Simulation summary

When amorphous TiO2-PbO (molar ratio 70:30) is calculated with r2SCAN+rVV10 (remark: a learned potential made the glass), the mass density ρ_m is 5.636 g/cc, the elastic modulus is 75.6 GPa, the average cation coordination is 5.64, the average distance between bonded atoms is 2.131 angstrom and the formation energy per atom is -2.87 eV/atom.
When aluminum boron lanthanum oxynitride glass (Al0.53B0.39La0.08O0.673N0.551) is calculated with r2SCAN+rVV10 (remark: a learned potential made the glass), the mass density ρ_m is 3.255 g/cc, the elastic modulus is 133 GPa, the average cation coordination is 4.01, the average distance between bonded atoms is 1.831 angstrom and the formation energy per atom is -2.17 eV/atom.
We ran r2SCAN+rVV10 on hafnium lutetium strontium oxynitride glass (Hf0.85Lu0.09Sr0.06O0.758N0.758) (remark: a learned potential made the glass) and found that its mass density ρ_m is 9.726 g/cc, its elastic modulus is 154 GPa, its average cation coordination is 5.88, its average distance between bonded atoms is 2.182 angstrom and its formation energy per atom is -2.70 eV/atom.
When Si0.8B0.2Ox glass is calculated with r2SCAN+rVV10 (remark: a learned potential made the glass), the mass density ρ_m is 2.117 g/cc, the elastic modulus is 52.4 GPa, the average cation coordination is 3.80, the average distance between bonded atoms is 1.579 angstrom and the formation energy per atom is -2.88 eV/atom.
We ran r2SCAN+rVV10 on Si0.55Al0.2B0.15Ca0.1O1.72 glass (remark: a learned potential made the glass) and found that its mass density ρ_m is 2.438 g/cc, its elastic modulus is 61.9 GPa, its average cation coordination is 4.13, its average distance between bonded atoms is 1.753 angstrom and its formation energy per atom is -2.98 eV/atom.
When Zr0.5Pb0.25Ti0.25O1.75 glass is calculated with r2SCAN+rVV10 (remark: a learned potential made the glass), the mass density ρ_m is 5.874 g/cc, the elastic modulus is 89.3 GPa, the average cation coordination is 5.85, the average distance between bonded atoms is 2.165 angstrom and the formation energy per atom is -3.12 eV/atom.
We ran r2SCAN on Zr0.5N0.34Ta0.08W0.08 glass (remark: a learned potential made the glass) and found that its mass density ρ_m is 8.346 g/cc, its average CN is 10.2, its average distance between bonded atoms is 2.814 angstrom and its formation energy per atom is -0.970 eV/atom.
When S0.413As0.24Se0.232Si0.115 glass is calculated with a learned potential, the ρ_mass is 2.971 g/cc, the number density is 33.89 atoms/nm³ and the mean coordination number (MCN) is 2.472.
When amorphous Sn61Zn27Hf12 oxide is calculated with r2SCAN+rVV10 (remark: a learned potential made the glass), the mass density ρ_m is 6.796 g/cc, the elastic modulus is 119 GPa, the average cation coordination is 5.59, the average distance between bonded atoms is 2.060 angstrom and the formation energy per atom is -1.96 eV/atom.
We ran r2SCAN+rVV10 on amorphous Si51B49 oxynitride with 46% N (remark: a learned potential made the glass) and found that its mass density ρ_m is 2.264 g/cc, its elastic modulus is 95.0 GPa, its average cation coordination is 3.48, its average distance between bonded atoms is 1.572 angstrom and its formation energy per atom is -1.84 eV/atom.
We ran r2SCAN on amorphous Co77B18Ni5 (remark: a learned potential made the glass) and found that its mass density ρ_m is 8.454 g/cc, its average CN is 12.2, its average distance between bonded atoms is 2.410 angstrom and its formation energy per atom is 0.0403 eV/atom.
We ran r2SCAN on Zr0.67Cu0.28Ti0.05 glass (remark: a learned potential made the glass) and found that its mass density ρ_m is 6.843 g/cc, its average CN is 12.2, its average distance between bonded atoms is 3.032 angstrom and its formation energy per atom is 0.0209 eV/atom.